DFT results

Compound; Space group; Case; Theory; Result
PtPuBr6; C2/m; -; r²SCAN+rVV10 shifted to the HSE06 gap; n at 589 nm 1.57
hexagonal BN; -; Ba-for-B substitution; r²SCAN+rVV10 with HSE06 band edges; "ZPL (e⁻ capture at q = 0) 3.12 eV; Franck–Condon shift for electron capture at charge 0 0.74 eV; average phonon energy for electron capture in charge state 0 103 meV; classical barrier for electron capture by multiphonon emission at a center of charge 0 1.91 eV; Eem (radiative e⁻ capture, initial charge 0) 2.38 eV; emission linewidth at 300 K for electron capture by the 0 charge state 0.66 eV"